First-principles data

SrPbFeNbO6 (F-43m) | PBEsol+U (remark: not the ground state) | volume 12 Å3/atom
GaCoOsHf (F-43m) | r2SCAN | theoretical Eg 0.0 eV
RuFeMn2 (Pmm2), at 4 GPa | WC | near-Fermi-level density of states (DOS, window half-width ≈ 0.2 eV) 1.124 states/eV per atom | ⟨vF⟩ 3.302 10⁵ m/s
AlLiS2 (P63/mmc) | r2SCAN+D4 | conduction-band effective mass 0.51 m₀
CdZnMg4O6 (C2/m) | PBEsol | conduction-band effective mass 0.28 m₀
In2SeS (Cm), +2% uniaxial strain along [010] | HSE06+D3(BJ) | theoretical Eg^dir 2.001 eV
CdBa2SeO6 (Fm-3m) | MS2 | volume 14 Å3/atom
MgCa2AsSb (Cmc21), at 4 GPa | HSE06 | theoretical Eg 1.5 eV